Simulation summary

Formula & System & Theory & Remark & Result \\
\hline
amorphous ternary oxide containing gallium and zinc in a mole ratio of 1 to 5 & 13 non-hydroxyl O atoms (those within 4 Å of the defect) at interstitial H (charge -1; as a hydroxyl; nearest metals Zn at 2.5 Å, Zn at 2.5 Å, Zn at 2.6 Å, Zn at 2.6 Å and Zn at 2.9 Å) & DFT (r2SCAN) & not checked against measurements; a learned potential made the glass; it may ionize in a larger cell; metals trap two of the electrons, and in HSE06 such forms are almost never as stable as charge +1; includes a lasting rearrangement of the glass; without the cell's charged background, about 0.2 eV higher per unit of positive charge & mean initial-state ΔEB(O 1s) relative to the same atoms with no defect -0.09 eV \\
amorphous ternary oxide containing indium and zinc in a mole ratio of 2 to 1 & 18 non-hydroxyl O atoms (those within 4 Å of the defect) at an O vacancy holding two H (charge +2; as one H on metal and a hydroxyl; the missing O was bonded to 4 In; nearest metals In at 1.9 Å, In at 2.0 Å, In at 2.4 Å, In at 2.6 Å and In at 3.3 Å) & DFT (r2SCAN) & not checked against measurements; a learned potential made the glass; includes a lasting rearrangement of the glass; without the cell's charged background, about 0.2 eV higher per unit of positive charge & mean initial-state ΔEB(O 1s) relative to the same atoms with no defect 0.17 eV \\
amorphous ternary oxide containing indium and zinc in a mole ratio of 1 to 3 & 12 O atoms (those within 4 Å of the defect) at an O vacancy (charge 0; the missing O was bonded to 4 Zn; nearest metals Zn at 1.2 Å, Zn at 1.5 Å, Zn at 2.6 Å, Zn at 3.0 Å and Zn at 3.0 Å) & DFT (r2SCAN) & not checked against measurements; a learned potential made the glass; it may ionize in a larger cell; includes a lasting rearrangement of the glass & mean initial-state ΔEB(O 1s) relative to the same atoms with no defect 0.12 eV \\
amorphous 2:1:2 indium-gallium-zinc oxide & 91 O atoms, defect-free, melt-quenched sample 7 & DFT (r2SCAN) & not checked against measurements; a learned potential made the glass & initial-state O 1s BE shift vs. the overall O mean, averaged over the 6 atoms with 3 In and 1 Zn nearest neighbors 0.06 eV; average initial-state O 1s XPS chemical shift from the overall mean binding energy for the 8 atoms coordinated to 1 In, 1 Ga and 1 Zn -0.18 eV; average initial-state O 1s XPS chemical shift from the overall mean binding energy for the 12 atoms coordinated to 1 In, 1 Ga and 2 Zn 0.27 eV; initial-state O 1s BE shift vs. the overall O mean, averaged over the 5 atoms with 1 In and 2 Zn nearest neighbors -0.30 eV; initial-state O 1s BE shift vs. the overall O mean, averaged over the 8 atoms with 1 In and 3 Zn nearest neighbors -0.02 eV \\
amorphous form of Ga2O3 & 25 non-hydroxyl O atoms (those within 4 Å of the defect) at an O vacancy holding two H (charge +2; as one H on metal and a hydroxyl; the missing O was bonded to 3 Ga; nearest metals Ga at 1.9 Å, Ga at 2.3 Å, Ga at 2.5 Å, Ga at 2.7 Å and Ga at 2.9 Å) & DFT (r2SCAN) & not checked against measurements; a learned potential made the glass; without the cell's charged background, about 0.2 eV higher per unit of positive charge & mean initial-state ΔEB(O 1s) relative to the same atoms with no defect 0.21 eV \\
amorphous In-Ga-Zn oxide (In:Ga:Zn = 3:2:1) & 14 non-hydroxyl O atoms (those within 4 Å of the defect) at interstitial H (charge +1; as a hydroxyl; nearest metals Ga at 2.3 Å, Zn at 2.5 Å, Ga at 2.7 Å, In at 2.7 Å and Ga at 3.0 Å) & DFT (r2SCAN) & not checked against measurements; a learned potential made the glass; without the cell's charged background, about 0.2 eV higher per unit of positive charge & mean initial-state ΔEB(O 1s) relative to the same atoms with no defect 0.12 eV \\
amorphous ternary oxide containing gallium and zinc in a mole ratio of 1 to 1 & 12 non-hydroxyl O atoms (those within 4 Å of the defect) at interstitial H (charge -1; as a hydroxyl; nearest metals Ga at 2.4 Å, Ga at 2.6 Å, Zn at 2.7 Å, Ga at 2.8 Å and Ga at 2.8 Å) & DFT (r2SCAN) & not checked against measurements; a learned potential made the glass; metals trap two of the electrons; without the cell's charged background, about 0.2 eV higher per unit of positive charge & mean initial-state ΔEB(O 1s) relative to the same atoms with no defect -0.11 eV \\
amorphous 10:1:1 indium-gallium-zinc oxide & 12 O atoms (those within 4 Å of the defect) at an O vacancy holding one H (charge -1; as H on metal; the missing O was bonded to 4 In; nearest metals In at 2.0 Å, In at 2.4 Å, Zn at 2.6 Å, In at 2.8 Å and In at 2.8 Å) & DFT (r2SCAN) & not checked against measurements; a learned potential made the glass; it may ionize in a larger cell; metals trap two of the electrons, and in HSE06 such forms are almost never as stable as charge +1; includes a lasting rearrangement of the glass; without the cell's charged background, about 0.2 eV higher per unit of positive charge & mean initial-state ΔEB(O 1s) relative to the same atoms with no defect 0.15 eV \\
amorphous 5:1:3 indium-gallium-zinc oxide & 13 non-hydroxyl O atoms (those within 4 Å of the defect) at interstitial H (charge +1; as a hydroxyl; nearest metals In at 2.5 Å, Ga at 2.5 Å, Zn at 2.9 Å, In at 2.9 Å and In at 3.1 Å) & DFT (r2SCAN) & not checked against measurements; a learned potential made the glass; includes a lasting rearrangement of the glass; without the cell's charged background, about 0.2 eV higher per unit of positive charge & mean initial-state ΔEB(O 1s) relative to the same atoms with no defect -0.08 eV \\
amorphous In-Ga-Zn oxide (In:Ga:Zn = 3:1:2) & 15 O atoms (those within 4 Å of the defect) at an O vacancy holding one H (charge +1; as H on metal; the missing O was bonded to 1 In and 2 Zn; nearest metals Zn at 1.9 Å, Zn at 2.0 Å, In at 2.1 Å, In at 3.3 Å and Ga at 3.4 Å) & DFT (r2SCAN) & not checked against measurements; a learned potential made the glass; without the cell's charged background, about 0.2 eV higher per unit of positive charge & mean initial-state ΔEB(O 1s) relative to the same atoms with no defect 0.15 eV \\
amorphous 5:1:6 indium-gallium-zinc oxide & 13 O atoms (those within 4 Å of the defect) at an O vacancy (charge +2; the missing O was bonded to 1 In, 1 Ga and 2 Zn; nearest metals Zn at 1.9 Å, Zn at 2.2 Å, Ga at 2.4 Å, In at 2.6 Å and Zn at 3.1 Å) & DFT (r2SCAN) & not checked against measurements; a learned potential made the glass; without the cell's charged background, about 0.2 eV higher per unit of positive charge & mean initial-state ΔEB(O 1s) relative to the same atoms with no defect 0.03 eV \\
amorphous ternary oxide containing indium and gallium in a mole ratio of 1 to 5 & 14 O atoms (those within 4 Å of the defect) at interstitial H (charge -1; as H on metal; nearest metals Ga at 1.5 Å, In at 2.5 Å, Ga at 2.8 Å, Ga at 2.9 Å and Ga at 3.2 Å) & DFT (r2SCAN) & not checked against measurements; a learned potential made the glass; usually not the lowest form at this charge; without the cell's charged background, about 0.2 eV higher per unit of positive charge & mean initial-state ΔEB(O 1s) relative to the same atoms with no defect -0.02 eV \\
amorphous In2O3 & 11 O atoms (those within 4 Å of the defect) at an O vacancy holding one H (charge +1; as H on metal; the missing O was bonded to 4 In; nearest metals In at 2.1 Å, In at 2.1 Å, In at 2.4 Å, In at 2.5 Å and In at 3.5 Å) & DFT (r2SCAN) & not checked against measurements; a learned potential made the glass; without the cell's charged background, about 0.2 eV higher per unit of positive charge & mean initial-state ΔEB(O 1s) relative to the same atoms with no defect 0.17 eV \\
amorphous 1:3:6 indium-gallium-zinc oxide & 16 O atoms (those within 4 Å of the defect) at an O vacancy with one H 4.2 Å away (charge -1; as H on metal; the missing O was bonded to 1 Ga and 3 Zn; the metals nearest to the vacant site are Zn at 1.4 Å, Zn at 1.4 Å, Zn at 1.6 Å, Zn at 3.4 Å and Zn at 3.4 Å) & DFT (r2SCAN) & not checked against measurements; a learned potential made the glass; metals trap two of the electrons, and in HSE06 such forms are almost never as stable as charge +1; without the cell's charged background, about 0.2 eV higher per unit of positive charge & mean initial-state ΔEB(O 1s) relative to the same atoms with no defect -0.15 eV \\
InGaZnO4 quenched into the amorphous state at 270 K ps⁻¹ & 15 O atoms (those within 4 Å of the defect) at an O vacancy with one H 2.1 Å away (charge -1; as H on metal; the missing O was bonded to 1 Ga and 3 Zn; the metals nearest to the vacant site are Ga at 1.7 Å, Zn at 1.8 Å, Zn at 2.0 Å, Zn at 2.6 Å and Zn at 2.7 Å) & DFT (r2SCAN) & not checked against measurements; a learned potential made the glass; it may ionize in a larger cell; metals trap two of the electrons, and in HSE06 such forms are almost never as stable as charge +1; includes a lasting rearrangement of the glass; without the cell's charged background, about 0.2 eV higher per unit of positive charge & mean initial-state ΔEB(O 1s) relative to the same atoms with no defect -0.07 eV \\
amorphous In-Ga-Zn oxide (In:Ga:Zn = 2:3:1) & 17 O atoms (those within 4 Å of the defect) at an O vacancy holding one H (charge -1; as H on metal; the missing O was bonded to 2 In, 1 Ga and 1 Zn; nearest metals In at 1.7 Å, Zn at 2.2 Å, Ga at 2.3 Å, In at 3.1 Å and Ga at 3.4 Å) & DFT (r2SCAN) & not checked against measurements; a learned potential made the glass; it may ionize in a larger cell; metals trap two of the electrons, and in HSE06 such forms are almost never as stable as charge +1; without the cell's charged background, about 0.2 eV higher per unit of positive charge & mean initial-state ΔEB(O 1s) relative to the same atoms with no defect 0.10 eV \\
amorphous ternary oxide containing indium and zinc in a mole ratio of 5 to 1 & 11 non-hydroxyl O atoms (those within 4 Å of the defect) at interstitial H (charge +1; as a hydroxyl; nearest metals In at 2.7 Å, Zn at 2.7 Å, In at 2.8 Å, In at 2.9 Å and In at 3.2 Å) & DFT (r2SCAN) & not checked against measurements; a learned potential made the glass; includes a lasting rearrangement of the glass; without the cell's charged background, about 0.2 eV higher per unit of positive charge & mean initial-state ΔEB(O 1s) relative to the same atoms with no defect -0.07 eV \\
amorphous In-Ga-Zn oxide (In:Ga:Zn = 1:1:2) & 13 O atoms (those within 4 Å of the defect) at an O vacancy holding one H (charge +1; as H on metal; the missing O was bonded to 1 In and 2 Zn; nearest metals Zn at 1.9 Å, Zn at 1.9 Å, In at 2.8 Å, Ga at 3.2 Å and Ga at 3.4 Å) & DFT (r2SCAN) & not checked against measurements; a learned potential made the glass; without the cell's charged background, about 0.2 eV higher per unit of positive charge & mean initial-state ΔEB(O 1s) relative to the same atoms with no defect 0.05 eV \\
amorphous ternary oxide containing indium and gallium in a mole ratio of 1 to 2 & 11 O atoms (those within 4 Å of the defect) at interstitial H (charge -1; as H on metal; nearest metals Ga at 1.6 Å, Ga at 2.0 Å, Ga at 2.9 Å, Ga at 3.0 Å and In at 3.1 Å) & DFT (r2SCAN) & not checked against measurements; a learned potential made the glass; usually not the lowest form at this charge; without the cell's charged background, about 0.2 eV higher per unit of positive charge & mean initial-state ΔEB(O 1s) relative to the same atoms with no defect -0.24 eV \\
amorphous In-Ga-Zn oxide (In:Ga:Zn = 3:1:1) & 10 non-hydroxyl O atoms (those within 4 Å of the defect) at interstitial H (charge -1; as a hydroxyl; nearest metals Zn at 2.5 Å, In at 2.6 Å, In at 2.6 Å, Ga at 2.6 Å and In at 2.9 Å) & DFT (r2SCAN) & not checked against measurements; a learned potential made the glass; metals trap two of the electrons, and in HSE06 such forms are almost never as stable as charge +1; includes a lasting rearrangement of the glass; without the cell's charged background, about 0.2 eV higher per unit of positive charge & mean initial-state ΔEB(O 1s) relative to the same atoms with no defect -0.02 eV \\
amorphous HfO2 between TiN(111) electrodes with 5.2 more O per nm² & model's 50 O atoms bonded to three Hf in the amorphous HfO2 in a stack & PBEsol on r²SCAN geometries & atoms' shifts narrowly missed their lab check; one small model of the interface; the stack has a lower, rebuilt form; the shift's zero is unsure by a few tenths of an eV & site-averaged initial-state O 1s XPS shift relative to the mean line 3 to 5.5 Å away from the metal in amorphous HfO2 -0.22 eV; lower end of the range of initial-state O 1s XPS shifts relative to the mean line 3 to 5.5 Å away from the metal in amorphous HfO2 -0.85 eV; highest O 1s binding energy shift without final-state screening, with zero at the mean line in amorphous HfO2 at a distance of 3 to 5.5 Å from the metal 0.13 eV \\
amorphous 1:2:1 indium-gallium-zinc oxide & 14 non-hydroxyl O atoms (those within 4 Å of the defect) at interstitial H (charge +1; as a hydroxyl; nearest metals Ga at 2.3 Å, In at 2.6 Å, Ga at 2.8 Å, Ga at 2.8 Å and Ga at 2.9 Å) & DFT (r2SCAN) & not checked against measurements; a learned potential made the glass; without the cell's charged background, about 0.2 eV higher per unit of positive charge & mean initial-state ΔEB(O 1s) relative to the same atoms with no defect 0.19 eV \\
amorphous ternary oxide containing gallium and zinc in a mole ratio of 1 to 2 & 12 O atoms (those within 4 Å of the defect) at an O vacancy (charge +2; the missing O was bonded to 3 Zn; nearest metals Zn at 2.1 Å, Zn at 2.7 Å, Zn at 2.7 Å, Ga at 3.2 Å and Zn at 3.3 Å) & DFT (r2SCAN) & not checked against measurements; a learned potential made the glass; includes a lasting rearrangement of the glass; without the cell's charged background, about 0.2 eV higher per unit of positive charge & mean initial-state ΔEB(O 1s) relative to the same atoms with no defect 0.12 eV \\
amorphous 1:1:4 indium-gallium-zinc oxide & 11 O atoms (those within 4 Å of the defect) at an O vacancy (charge +2; the missing O was bonded to 1 In, 1 Ga and 2 Zn; nearest metals Zn at 2.6 Å, In at 2.6 Å, Ga at 2.7 Å, Zn at 2.8 Å and Ga at 3.2 Å) & DFT (r2SCAN) & not checked against measurements; a learned potential made the glass; without the cell's charged background, about 0.2 eV higher per unit of positive charge & mean initial-state ΔEB(O 1s) relative to the same atoms with no defect 0.16 eV \\
amorphous ternary oxide containing indium and zinc in a mole ratio of 1 to 1 & 8 non-hydroxyl O atoms (those within 4 Å of the defect) at interstitial H (charge -1; as a hydroxyl; nearest metals Zn at 2.5 Å, In at 2.6 Å, In at 2.8 Å, Zn at 2.8 Å and In at 3.5 Å) & DFT (r2SCAN) & not checked against measurements; a learned potential made the glass; it may ionize in a larger cell; metals trap two of the electrons, and in HSE06 such forms are almost never as stable as charge +1; includes a lasting rearrangement of the glass; without the cell's charged background, about 0.2 eV higher per unit of positive charge & mean initial-state ΔEB(O 1s) relative to the same atoms with no defect 0.24 eV \\
amorphous In-Ga oxide (In:Ga = 2:1) & 108 O atoms, defect-free, quenched sample 7 & DFT (r2SCAN) & not checked against measurements; a learned potential made the glass & initial-state O 1s BE shift vs. the overall O mean, averaged over the 24 atoms with 2 In and 1 Ga nearest neighbors -0.20 eV; initial-state O 1s BE shift vs. the overall O mean, averaged over the 8 atoms with 2 In and 2 Ga nearest neighbors 0.26 eV; site-averaged O 1s binding energy shift ΔEB neglecting final-state effects for the 16 atoms with a first coordination shell of 3 In, relative to the overall O average -0.34 eV; initial-state O 1s BE shift vs. the overall O mean, averaged over the 28 atoms with 3 In and 1 Ga nearest neighbors 0.16 eV; site-averaged O 1s binding energy shift ΔEB neglecting final-state effects for the 14 atoms with a first coordination shell of 4 In, relative to the overall O average 0.07 eV; initial-state O 1s BE shift vs. the overall O mean, averaged over the 14 atoms with 1 In and 2 Ga nearest neighbors 0.09 eV \\